With r2SCAN, we obtain for monoclinic Rb3KBi2O5 in #8 an electron effective mass at 18° from [101] of 0.97 m_0, an electron effective mass at 5° from [10−1] of 1.4 m_0 and an electron effective mass along the b axis of 2.5 m_0.
With r2SCAN+rVV10 shifted to the HSE06 gap, we obtain for triclinic C9H11BrN2O3 in #2 an optical absorption edge at 1 μm⁻¹ (direct transitions only) of 4.29 eV, a calculated excess of the optical onset over the energy gap of 0.04 eV, an optical absorption edge at 10 μm⁻¹ (direct transitions only) of 4.30 eV, a direct-transition absorption coefficient α(589 nm) of 0.00 per μm and a η_max of an ideal 0.5 μm thick solar cell (direct transitions only) of 0.0 %.